InAs in F-43m, in tension along [210], other stresses relaxed by r²SCAN => distance between the In-As neighbours that the load stretches most (at 25% tensile strain) 2.884 Å, distance between the In-As neighbours that the load stretches most (at 26.2% tensile strain) 2.893 Å, distance between the In-As neighbours that the load stretches most (at 27.5% tensile strain) 2.891 Å